| formula | space group | theory | volume per atom [Å^3/atom] |
|---|---|---|---|
| tetragonal TaCu5Au4 | No. 123 | DFT (r2SCAN) | 14.5 |